Computed values

* low-density a-InGaZnO4 (ρ = 5.24 g/cm³), O atom (bonded to 2 In and 1 Zn; 1.68 Å from the defect) at interstitial H (charge +1; as a hydroxyl; nearest metals Ga at 2.5 Å, Zn at 2.5 Å, Zn at 2.9 Å, In at 3.1 Å and In at 3.4 Å): HSE06 on r²SCAN geometries (remark: such values missed their lab check; a learned potential made the glass) oxygen-17 quadrupolar coupling C_Q 1.73 MHz
* amorphous In-Ga oxide (In:Ga = 3:1), O atom (bonded to 4 In at 2.09 to 2.32 Å), defect-free, quenched sample 4: r²SCAN with semicore states (remark: such values missed their lab check; a learned potential made the glass) oxygen-17 quadrupolar coupling C_Q 3.37 MHz
* amorphous oxide with a metal composition of In:Ga:Zn = 4:2:3, O atom (bonded to 2 In and 2 Zn; 2.58 Å from the defect) at an O vacancy holding two H (charge 0; as two H on metals; the missing O was bonded to 3 In; nearest metals In at 1.9 Å, In at 2.2 Å, In at 2.3 Å, Zn at 2.9 Å and Zn at 3.2 Å): LAK on r²SCAN geometries (remark: such values missed their lab check; a learned potential made the glass) oxygen-17 quadrupolar coupling C_Q 1.91 MHz
* amorphous oxide with a metal composition of In:Ga:Zn = 1:3:2, O atom (bonded to 1 In, 1 Ga and 1 Zn; 2.87 Å from the defect) at an O vacancy (charge +2; the missing O was bonded to 1 In, 1 Ga and 2 Zn; nearest metals In at 2.4 Å, Zn at 2.5 Å, Zn at 2.8 Å, Ga at 3.0 Å and Ga at 3.3 Å): DFT-r2SCAN (remark: such values missed their lab check; a learned potential made the glass) oxygen-17 quadrupolar coupling C_Q 4.86 MHz, electric-field-gradient (EFG) asymmetry η 0.34
* In2O3 in the amorphous phase, O atom (bonded to 4 In; 3.98 Å from the defect) at an O vacancy holding two H (charge +2; as one H on metal and a hydroxyl; the missing O was bonded to 4 In; nearest metals In at 1.9 Å, In at 2.2 Å, In at 2.3 Å, In at 2.5 Å and In at 3.7 Å): DFT-r2SCAN (remark: such values missed their lab check; a learned potential made the glass) oxygen-17 quadrupolar coupling C_Q 2.02 MHz, electric-field-gradient (EFG) asymmetry η 0.24
* amorphous InZnO_x (In/Zn = 1/1), O atom (bonded to 2 In and 2 Zn; 3.34 Å from the defect) at interstitial H (charge -1; as a hydroxyl; nearest metals In at 2.6 Å, Zn at 2.6 Å, In at 2.6 Å, Zn at 2.7 Å and In at 2.9 Å): LAK on r²SCAN geometries (remark: such values missed their lab check; a learned potential made the glass; it may ionize in a larger cell; metals trap two of the electrons, and in HSE06 such forms are almost never as stable as charge +1) oxygen-17 quadrupolar coupling C_Q 0.99 MHz
* amorphous In-Ga-Zn oxide (In:Ga:Zn = 1:1:4), O atom (bonded to 3 Ga at 1.87 to 1.92 Å), defect-free, quenched sample 3: r²SCAN with semicore states (remark: such values missed their lab check; a learned potential made the glass) oxygen-17 quadrupolar coupling C_Q 5.38 MHz
* Ga2O3 in the amorphous phase, O atom (bonded to 3 Ga at 1.86 to 1.92 Å), quenched, defect-free, sample ID 4: r²SCAN with semicore states (remark: such values missed their lab check; a learned potential made the glass) oxygen-17 quadrupolar coupling C_Q 6.29 MHz